Relaxed structures from a DFT study of the (30-31)[1-210] symmetric tilt grain boundary in hcp Ti

They can include metastable forms and reference structures, such as a clean host or a free molecule. Learned potentials proposed many of the starting structures, and made any amorphous part.

One form of the boundary (Ti58), relaxed in r2SCAN:
{"group": "P2_1", "cell": {"a": 2.936, "b": 24.311, "c": 14.221, "beta": 95.92}, "sites": [["Ti", "2a", 0.0015, 0.5325, 0.3894], ["Ti", "2a", 0.0405, 0.7342, 0.4525], ["Ti", "2a", 0.0437, 0.1861, 0.7322], ["Ti", "2a", 0.0866, 0.4411, 0.5258], ["Ti", "2a", 0.0919, 0.8361, 0.6689], ["Ti", "2a", 0.1003, 0.2728, 0.8726], ["Ti", "2a", 0.1057, 0.641, 0.5931], ["Ti", "2a", 0.1187, 0.9817, 0.798], ["Ti", "2a", 0.1637, 0.0564, 0.9375], ["Ti", "2a", 0.1656, 0.8852, 0.3277], ["Ti", "2a", 0.1885, 0.6878, 0.7774], ["Ti", "2a", 0.1923, 0.4853, 0.715], ["Ti", "2a", 0.2198, 0.2143, 0.0479], ["Ti", "2a", 0.2353, 0.0011, 0.1151], ["Ti", "2a", 0.2602, 0.832, 0.9838], ["Ti", "2a", 0.2717, 0.6079, 0.9184], ["Ti", "2a", 0.2903, 0.4442, 0.0224], ["Ti", "2a", 0.3111, 0.2838, 0.1837], ["Ti", "2a", 0.3117, 0.0868, 0.2539], ["Ti", "2a", 0.3464, 0.3854, 0.1769], ["Ti", "2a", 0.3654, 0.6639, 0.0973], ["Ti", "2a", 0.3896, 0.2404, 0.3764], ["Ti", "2a", 0.4048, 0.0407, 0.4379], ["Ti", "2a", 0.4176, 0.3859, 0.8424], ["Ti", "2a", 0.4217, 0.5828, 0.2363], ["Ti", "2a", 0.4714, 0.3361, 0.5044], ["Ti", "2a", 0.4769, 0.4342, 0.3577], ["Ti", "2a", 0.4776, 0.1332, 0.5799], ["Ti", "2a", 0.4959, 0.287, 0.7024]]}

One form of the boundary (Ti60), relaxed in r2SCAN:
60
Lattice="2.9357 0 0 -1.4679 14.1453 0 0 0 25.3559" pbc="T T T"
Ti 0.726 1.037 0.046
Ti 2.18 3.505 0.638
Ti -0.713 10.641 0.935
Ti 0.742 13.108 1.527
Ti 2.203 6.057 1.82
Ti 0.745 8.546 2.249
Ti 2.19 1.45 2.498
Ti 0.701 3.966 3.241
Ti 0.758 11.12 3.466
Ti 0.763 6.608 4.278
Ti -0.734 13.694 4.256
Ti -0.715 8.964 4.802
Ti 2.183 1.965 4.941
Ti 2.114 4.727 5.754
Ti -0.684 11.663 5.835
Ti 0.704 2.563 7.125
Ti 0.279 6.943 7.125
Ti 0.809 9.606 7.125
Ti 0.758 14.048 7.125
Ti -0.684 11.663 8.416
Ti 2.114 4.727 8.496
Ti 2.183 1.965 9.31
Ti -0.715 8.964 9.448
Ti 0.763 6.608 9.973
Ti -0.734 13.694 9.994
Ti 0.758 11.12 10.785
Ti 0.701 3.966 11.01
Ti 2.19 1.45 11.753
Ti 0.745 8.546 12.002
Ti 2.203 6.057 12.431
Ti 0.742 13.108 12.724
Ti -0.713 10.641 13.316
Ti 2.18 3.505 13.613
Ti 0.726 1.037 14.205
Ti -0.735 8.088 14.498
Ti 0.723 5.599 14.927
Ti -0.722 12.695 15.176
Ti 0.767 10.179 15.919
Ti 0.71 3.026 16.144
Ti 2.202 0.452 16.934
Ti 0.704 7.538 16.956
Ti 2.183 5.181 17.48
Ti -0.715 12.18 17.619
Ti -0.646 9.418 18.432
Ti 2.152 2.482 18.513
Ti 0.71 0.098 19.803
Ti 0.659 4.539 19.803
Ti 1.189 7.203 19.803
Ti 0.764 11.582 19.803
Ti 2.152 2.482 21.094
Ti -0.646 9.418 21.174
Ti -0.715 12.18 21.988
Ti 2.183 5.181 22.126
Ti 2.202 0.452 22.672
Ti 0.704 7.538 22.651
Ti 0.71 3.026 23.463
Ti 0.767 10.179 23.688
Ti -0.722 12.695 24.431
Ti 0.723 5.599 24.68
Ti -0.735 8.088 25.109

One form of the boundary (Ti60), relaxed in r2SCAN:
60
Lattice="2.9357 0 0 -1.4679 14.1453 0 0 0 25.3355" pbc="T T T"
Ti -0.734 13.664 0.099
Ti 2.202 1.982 0.597
Ti -0.734 9.125 1.083
Ti 0.734 11.56 1.354
Ti 2.202 4.538 1.78
Ti 0.734 7.023 2.397
Ti 0.734 14.144 2.624
Ti 0.734 2.428 3.109
Ti 0.734 9.549 3.595
Ti -0.734 12.028 3.825
Ti 0.734 4.984 4.234
Ti -0.734 7.415 5.027
Ti 0.734 0.496 5.166
Ti 2.202 2.942 5.631
Ti -0.734 10.083 6.033
Ti 0.734 12.511 6.236
Ti 0.734 5.31 6.743
Ti 0.734 8.162 7.481
Ti 2.202 1.119 7.645
Ti -0.734 13.082 8.462
Ti -0.734 10.4 8.887
Ti 0.734 3.531 8.962
Ti 2.202 6.033 8.952
Ti 0.734 8.15 10.127
Ti 0.734 0.913 10.269
Ti 0.734 12.543 10.766
Ti 0.734 5.469 11.316
Ti 2.202 3.054 11.5
Ti 0.734 10.059 11.918
Ti -0.734 7.617 12.559
Ti 2.202 0.481 12.767
Ti -0.734 12.164 13.264
Ti 2.202 5.02 13.751
Ti 0.734 2.586 14.021
Ti -0.734 9.607 14.448
Ti 0.734 7.123 15.064
Ti 0.734 0.001 15.292
Ti 0.734 11.717 15.777
Ti 0.734 4.597 16.263
Ti 2.202 2.117 16.493
Ti 0.734 9.161 16.902
Ti 2.202 6.73 17.695
Ti 0.734 13.649 17.834
Ti -0.734 11.204 18.299
Ti 2.202 4.062 18.7
Ti 0.734 1.634 18.904
Ti 0.734 8.836 19.41
Ti 0.734 5.983 20.148
Ti -0.734 13.026 20.313
Ti 2.202 1.063 21.13
Ti 2.202 3.745 21.554
Ti -0.734 8.113 21.62
Ti 0.734 10.614 21.63
Ti 0.734 5.996 22.795
Ti 0.734 13.232 22.937
Ti 0.734 1.602 23.434
Ti 0.734 8.676 23.984
Ti -0.734 11.091 24.168
Ti 0.734 4.086 24.586
Ti 2.202 6.529 25.227

The cleaved cell (Ti60, net moment 6.6 μB), relaxed in r2SCAN:
60
Lattice="2.9357 0 0 -1.4679 14.1453 0 0 0 38.3355" pbc="T T F"
Ti -0.685 8.451 6.973
Ti 2.255 1.279 7.338
Ti -0.68 12.94 7.687
Ti 2.255 5.893 7.95
Ti 0.789 3.409 8.55
Ti -0.683 10.412 8.848
Ti 0.784 7.953 9.282
Ti 0.786 0.822 9.676
Ti 0.784 12.553 10.095
Ti 0.787 5.407 10.495
Ti 2.256 2.958 10.966
Ti 0.785 9.962 11.301
Ti -0.683 7.501 11.833
Ti 2.253 0.359 12.183
Ti -0.683 12.065 12.627
Ti 2.255 4.941 13.039
Ti 0.787 2.491 13.434
Ti -0.682 9.504 13.806
Ti 0.786 7.037 14.354
Ti -0.683 14.021 14.69
Ti 0.785 11.601 15.163
Ti 0.786 4.502 15.567
Ti 2.254 2.012 15.878
Ti 0.785 9.136 16.24
Ti -0.682 6.616 16.934
Ti 0.786 13.51 17.202
Ti 2.254 3.994 18.045
Ti -0.682 11.018 18.043
Ti 0.786 1.523 18.235
Ti 0.785 8.633 18.692
Ti 0.786 5.954 19.47
Ti -0.683 13.075 19.719
Ti 2.254 1.134 20.518
Ti 2.253 3.77 20.917
Ti -0.683 8.134 20.932
Ti 0.785 10.713 20.855
Ti 0.785 6.062 22.142
Ti 0.785 13.341 22.328
Ti 0.786 1.722 22.822
Ti 0.783 8.778 23.26
Ti -0.684 11.196 23.491
Ti 0.784 4.188 23.998
Ti -0.683 6.62 24.534
Ti -0.682 13.764 24.805
Ti 2.254 2.093 25.336
Ti -0.684 9.218 25.705
Ti 0.784 11.647 26.041
Ti 2.252 4.637 26.525
Ti 0.784 7.099 27.025
Ti 2.254 0.089 27.306
Ti 0.786 2.545 27.885
Ti 0.782 9.708 28.213
Ti -0.683 12.107 28.565
Ti 0.782 5.107 29.059
Ti -0.685 7.565 29.47
Ti 0.787 0.53 29.735
Ti 2.253 3.038 30.397
Ti -0.682 10.092 30.611
Ti 0.785 12.534 30.921
Ti 2.246 5.607 31.363

One form of the boundary (Ti60, net moment 3.1 μB), relaxed in r2SCAN:
60
Lattice="2.9357 0 0 -1.4679 14.1453 0 0 0 25.3196" pbc="T T T"
Ti -0.734 13.653 0.121
Ti 2.202 1.961 0.599
Ti -0.734 9.106 1.081
Ti 0.734 11.541 1.364
Ti 2.202 4.514 1.779
Ti 0.734 6.995 2.388
Ti 0.734 14.128 2.647
Ti 0.734 2.402 3.121
Ti 0.734 9.524 3.586
Ti -0.734 11.997 3.828
Ti 0.734 4.969 4.228
Ti -0.734 7.398 5.036
Ti 0.734 0.489 5.203
Ti 2.202 2.921 5.635
Ti -0.734 10.057 6.01
Ti 0.734 12.44 6.241
Ti 0.734 5.31 6.73
Ti 0.734 8.152 7.467
Ti 2.202 1.178 7.684
Ti -0.734 13.126 8.427
Ti 2.202 6.064 8.95
Ti -0.734 10.462 8.862
Ti 0.734 3.541 8.958
Ti 0.734 8.156 10.121
Ti 0.734 0.932 10.285
Ti 0.734 12.568 10.755
Ti 0.734 5.491 11.31
Ti 2.202 3.07 11.509
Ti 0.734 10.083 11.905
Ti -0.734 7.64 12.545
Ti 2.202 0.492 12.78
Ti -0.734 12.184 13.259
Ti 2.202 5.04 13.741
Ti 0.734 2.604 14.024
Ti -0.734 9.632 14.439
Ti 0.734 7.15 15.048
Ti 0.734 0.017 15.307
Ti 0.734 11.743 15.781
Ti 0.734 4.621 16.246
Ti 2.202 2.148 16.488
Ti 0.734 9.176 16.888
Ti 2.202 6.747 17.696
Ti 0.734 13.656 17.863
Ti -0.734 11.224 18.295
Ti 2.202 4.088 18.67
Ti 0.734 1.706 18.901
Ti 0.734 8.835 19.39
Ti 0.734 5.993 20.127
Ti -0.734 12.967 20.343
Ti 2.202 1.019 21.086
Ti 2.202 3.684 21.522
Ti -0.734 8.081 21.609
Ti 0.734 10.604 21.618
Ti 0.734 5.989 22.781
Ti 0.734 13.214 22.944
Ti 0.734 1.577 23.415
Ti 0.734 8.655 23.969
Ti -0.734 11.075 24.168
Ti 0.734 4.062 24.565
Ti 2.202 6.505 25.205

One form of the boundary (Ti60, net moment 2.5 μB), relaxed in r2SCAN:
60
Lattice="2.9357 0 0 -1.4679 14.1453 0 0 0 25.4168" pbc="T T T"
Ti 0.727 1.042 0.055
Ti 2.181 3.515 0.658
Ti -0.714 10.63 0.926
Ti 0.741 13.103 1.529
Ti 2.202 6.055 1.836
Ti 0.742 8.542 2.251
Ti 2.193 1.44 2.501
Ti 0.704 3.972 3.268
Ti 0.759 11.114 3.457
Ti 0.757 6.609 4.304
Ti -0.733 13.699 4.288
Ti -0.725 8.981 4.794
Ti 2.183 1.978 4.95
Ti 2.124 4.713 5.769
Ti -0.677 11.648 5.836
Ti 0.708 2.562 7.146
Ti 0.247 6.994 7.146
Ti 0.812 9.607 7.146
Ti 0.764 14.06 7.146
Ti 2.124 4.713 8.524
Ti -0.677 11.648 8.457
Ti 2.183 1.978 9.343
Ti -0.725 8.981 9.499
Ti 0.757 6.609 9.989
Ti -0.733 13.699 10.005
Ti 0.759 11.114 10.835
Ti 0.704 3.972 11.025
Ti 2.193 1.44 11.792
Ti 0.742 8.542 12.042
Ti 2.202 6.055 12.457
Ti 0.741 13.103 12.764
Ti -0.714 10.63 13.366
Ti 2.181 3.515 13.635
Ti 0.727 1.042 14.238
Ti -0.734 8.09 14.545
Ti 0.726 5.603 14.959
Ti -0.725 12.705 15.209
Ti 0.764 10.174 15.976
Ti 0.709 3.031 16.166
Ti 2.201 0.447 16.996
Ti 0.711 7.537 17.012
Ti 2.193 5.164 17.502
Ti -0.715 12.168 17.658
Ti 2.145 2.497 18.544
Ti -0.656 9.432 18.478
Ti 0.704 0.085 19.855
Ti 0.656 4.539 19.855
Ti 1.221 7.151 19.855
Ti 0.76 11.583 19.855
Ti 2.145 2.497 21.165
Ti -0.656 9.432 21.232
Ti -0.715 12.168 22.051
Ti 2.193 5.164 22.208
Ti 2.201 0.447 22.713
Ti 0.711 7.537 22.697
Ti 0.709 3.031 23.544
Ti 0.764 10.174 23.734
Ti -0.725 12.705 24.5
Ti 0.726 5.603 24.751
Ti -0.734 8.09 25.165

One form of the boundary (Ti58, net moment 2.8 μB), relaxed in r2SCAN:
{"group": "C222_1", "cell": {"a": 2.936, "b": 28.291, "c": 24.379}, "sites": [["Ti", "4b", 0, 0.0019, 0.25], ["Ti", "4b", 0, 0.2578, 0.25], ["Ti", "4b", 0, 0.4157, 0.25], ["Ti", "8c", 0.0182, 0.1595, 0.8007], ["Ti", "8c", 0.0414, 0.3564, 0.1028], ["Ti", "8c", 0.0455, 0.2303, 0.867], ["Ti", "8c", 0.0493, 0.0666, 0.8464], ["Ti", "8c", 0.0558, 0.2863, 0.0252], ["Ti", "8c", 0.0577, 0.197, 0.0821], ["Ti", "8c", 0.058, 0.4492, 0.0544], ["Ti", "8c", 0.0581, 0.1274, 0.9981], ["Ti", "8c", 0.0603, 0.318, 0.8089], ["Ti", "8c", 0.0629, 0.0356, 0.046], ["Ti", "8c", 0.0641, 0.4819, 0.8543], ["Ti", "8c", 0.0762, 0.3886, 0.8999], ["Ti", "8c", 0.1203, 0.0929, 0.1972]]}

The cleaved cell (Ti60, net moment 0.9 μB), relaxed in r2SCAN:
60
Lattice="2.9357 0 0 -1.4679 14.1453 0 0 0 38.3196" pbc="T T F"
Ti 0.589 4.359 6.784
Ti 0.589 1.66 7.366
Ti 0.589 8.178 7.5
Ti 0.589 13.382 8.448
Ti 2.057 6.025 8.475
Ti 2.057 3.447 9.022
Ti 0.589 10.532 9.013
Ti 2.057 8.236 9.925
Ti 0.589 1.055 10.014
Ti -0.878 12.38 10.658
Ti 0.589 5.508 10.979
Ti 2.057 3.005 11.654
Ti 0.589 10.034 11.759
Ti 2.057 0.313 12.512
Ti 2.057 7.503 12.531
Ti -0.878 12.103 13.315
Ti 2.057 4.955 13.6
Ti 0.589 2.453 14.008
Ti -0.878 9.533 14.347
Ti 0.589 7.038 14.982
Ti -0.878 14.047 15.211
Ti 0.589 11.604 15.785
Ti 0.589 4.508 16.122
Ti 2.057 2.005 16.458
Ti 0.589 9.15 16.794
Ti 2.057 6.606 17.542
Ti 0.589 13.527 17.757
Ti 2.057 3.983 18.62
Ti -0.878 11.012 18.619
Ti 0.589 1.516 18.82
Ti 0.589 8.627 19.266
Ti 0.589 5.948 20.052
Ti -0.878 13.069 20.28
Ti 2.057 1.125 21.097
Ti 0.589 10.703 21.439
Ti 2.057 3.764 21.502
Ti 2.057 8.124 21.509
Ti 0.589 6.06 22.73
Ti 0.589 13.327 22.9
Ti 0.589 1.716 23.391
Ti 0.589 8.772 23.842
Ti -0.878 11.181 24.074
Ti 0.589 4.185 24.578
Ti 2.057 6.621 25.14
Ti -0.878 13.744 25.376
Ti 2.057 2.075 25.9
Ti -0.878 9.201 26.302
Ti 0.589 11.625 26.633
Ti 2.057 4.626 27.104
Ti 0.589 7.096 27.661
Ti 2.057 0.069 27.865
Ti 0.589 2.533 28.441
Ti 0.589 9.685 28.819
Ti -0.878 12.116 29.147
Ti 0.589 5.081 29.522
Ti 2.057 7.585 30.112
Ti 0.589 0.511 30.29
Ti 2.057 3.005 30.799
Ti -0.878 10.148 31.184
Ti 0.589 12.588 31.536

The cleaved cell (Ti60, net moment 1.2 μB), relaxed in r2SCAN:
60
Lattice="2.9357 0 0 -1.4679 14.1453 0 0 0 38.3196" pbc="T T F"
Ti 2.228 1.324 6.905
Ti -0.708 13.015 7.262
Ti 2.228 5.852 7.717
Ti 0.76 3.461 8.122
Ti -0.707 10.432 8.365
Ti 0.76 7.923 8.993
Ti 0.76 0.859 9.241
Ti 0.76 12.553 9.627
Ti 0.761 5.394 10.146
Ti 2.228 2.965 10.557
Ti 0.761 9.969 10.788
Ti -0.707 7.5 11.443
Ti 2.228 0.354 11.748
Ti -0.707 12.054 12.17
Ti 2.228 4.932 12.659
Ti 0.76 2.483 13.015
Ti -0.707 9.525 13.352
Ti 0.761 7.044 13.949
Ti -0.708 14.019 14.253
Ti 0.761 11.608 14.727
Ti 0.76 4.498 15.178
Ti 2.228 2.006 15.455
Ti 0.761 9.142 15.804
Ti 2.229 6.622 16.544
Ti 0.76 13.514 16.773
Ti 2.227 3.99 17.642
Ti -0.707 11.035 17.595
Ti 0.759 1.525 17.816
Ti 0.761 8.651 18.27
Ti 0.761 5.954 19.054
Ti -0.708 13.086 19.292
Ti 2.226 1.14 20.097
Ti 0.761 10.706 20.432
Ti 2.231 3.77 20.509
Ti -0.706 8.133 20.507
Ti 0.763 6.056 21.725
Ti 0.761 13.343 21.898
Ti 0.759 1.727 22.404
Ti 0.761 8.774 22.835
Ti -0.707 11.192 23.062
Ti 0.761 4.191 23.599
Ti 2.23 6.611 24.127
Ti -0.707 13.774 24.373
Ti 2.229 2.103 24.924
Ti -0.707 9.226 25.276
Ti 0.761 11.654 25.607
Ti 2.229 4.624 26.159
Ti 0.762 7.087 26.592
Ti 2.229 0.088 26.87
Ti 0.761 2.548 27.523
Ti 0.761 9.698 27.743
Ti -0.707 12.118 28.115
Ti 0.761 5.135 28.696
Ti -0.707 7.595 29.091
Ti 0.761 0.503 29.311
Ti 2.229 3.015 29.943
Ti -0.707 10.203 30.172
Ti 0.761 12.593 30.558
Ti 2.227 5.6 31.059
Ti 0.761 8.073 31.415
